According to r²SCAN, interstitial hydrogen in amorphous InGaZnO₄ quenched at 3 K/ps (charge state -1, H bonded to two Zn atoms (1.65 and 1.82 Å), closest O 2.73 Å away from H) (remark: a learned potential made the glass; this method's wavenumbers just missed their lab check) has a highest harmonic wavenumber of H of 1446 cm-1 and a Bader charge of the hydrogen atom of -0.43 e.